With DFT (r2SCAN), we obtain for a Zn atom (bonded to 3 O; to 4 O without the defect; 2.67 Å from the defect) at an O vacancy holding two H (charge +2; as one H on metal and a hydroxyl; the missing O was bonded to 2 In and 1 Zn; nearest metals In at 2.0 Å, In at 2.3 Å, Zn at 2.7 Å, Ga at 3.4 Å and Ga at 3.6 Å) in amorphous InGaZnO4 (remark: not checked against measurements; a learned potential made the glass; the structure isn't a minimum in HSE06; without the cell's charged background, about 0.2 eV higher per unit of positive charge; with the core hole its sign may differ) an initial-state Zn 1s core-level shift (CLS) from the mean Zn binding energy in the defect-free film of 0.45 eV and an initial-state Zn 1s core-level binding energy shift relative to the same atom in the defect-free structure of 0.87 eV.